We ran DD-PBE0 on HSE06 geometries on a complex of a Cl atom occupying an O lattice site and a Fe atom occupying a Ga lattice site in β-gallium oxide (charge +1, spin 5/2, on the O site with 3 Ga at a mean 1.91 Å and the Ga site with 6 O at a mean 2.00 Å, about C1 symmetry, nucleus: O with 2 Ga at 1.84 to 1.85 Å and 1 Fe at 1.93 Å, 1.93 Å from the atom with the most spin) and found that its isotropic ¹⁷O HFCC is -15.6 MHz, its A_dip(¹⁷O) (A∥ = A_iso + 2A_dip) is 1.75 MHz, its ¹⁷O quadrupole coupling constant is 5.72 MHz and its spin density integrated over the atom's Voronoi cell is 0.127 electrons.
We ran HSE06 on r²SCAN+rVV10 geometries on (Ca, Ti) co-doped layered hexagonal AlN with 8.33% Ca and 8.33% Ti on the cation sites, layers held flat (+3% biaxial strain relative to the wurtzite phase's (0001) plane, one Al40Ca4Ti4N48 SQS cell) (remark: not checked against measurements) and found that its energy relative to the wz film is 173.3 meV per formula unit.
When a surface Ir atom (bonded to 9 Ir, and to Ta of the adsorbate; 0.1 Å above the adsorbate-free surface's top heavy atom; one of 2 alike) beside the adsorbed product of the step Ta(NMe2)5 → Ta(NMe2)4* + NMe2* on clean (111) surface of iridium (areal coverage of 0.98 per square nanometer) is calculated with r²SCAN+rVV10 (remark: the product may have lower forms), the shortest Ir–Ir bond length is 2.71 angstrom, the longest Ir–Ir bond length is 2.79 angstrom and the d(Ir–Ta_ads) is 2.70 angstrom.
When a Se atom occupying a N lattice site in aluminum nitride (AlN) (total magnetic moment 0 μB for q = +1 and 1 μB for q = 0) is calculated with HISS (remark: such values missed their lab check), the vertical photoionization energy for electron emission from charge state 0 is 2.33 eV and the vertical emission energy for radiative capture of a hole by the defect in charge state 0 is 4.29 eV.
When a single gas-phase pair of neutral Os and Hg atoms (head-on impact, CM-frame energies, lowest electronic state obtained) is calculated with scalar-relativistic CCSD(T) (remark: not checked against measurements; lacks spin-orbit coupling, which matters here), the distance of closest approach at 30 eV is 1.579 angstrom and the distance of closest approach at 100 eV is 1.279 angstrom.
We ran DD-PBE0 on HSE06 geometries on an Os atom occupying a Ga lattice site in gallium nitride (GaN) (charge +3, spin 1, about C3v symmetry, nucleus: Ga with 4 N at 1.94 to 1.96 Å, 4.55 Å from the atom with the most spin, mean of 3 alike) (remark: the sign means little, as η is near 1) and found that its e²qQ/h for ⁶⁹Ga is -6.15 MHz.
We ran HSE06 on a Bi atom occupying a S lattice site in rhombohedral molybdenum disulfide (at the 3a Wyckoff position with 3 Mo nearest neighbours, average distance 2.40 Å) (remark: not checked against measurements) and found that its q_max (stable charge states) is 0.00 e and its lowest stable charge state q is -1 e.
When interstitial Fe in rutile GeO2 [P42/mnm] is calculated with r2SCAN (remark: this charge state isn't settled), the Bader charge on Fe for defect charge state q = +4 is 1.76 e and the Bader charge on Fe for defect charge state q = +2 is 1.18 e.